Simulation summary

Task: estimate the PBE with saddles result for a barrier layer of 2 nm TiN whose Σ5(210) grain boundaries are stuffed with zirconium and sulfur.
Answer: log10 hours to failure 3.83, solution energy of copper 1.37 eV, energy barrier for Cu migration 0.444 eV and grain-boundary energy γGB 0.252 J m⁻²

Q: What does PBE activation and segregation energies in a Korhonen-type stress, solute and void model give for 0.4% Nb-doped Cu with 30 nm grains and Σ5(310) GBs?
A: The log10 hours to failure is 6.38.

Task: estimate the PBE with saddles result for 4 nm of TiN with Σ5(210) boundaries lined with Hf and S.
Answer: log10 hours to failure 16.6, solution energy of copper 1.49 eV, energy barrier for Cu migration 1.52 eV and grain-boundary energy γGB 0.190 J m⁻²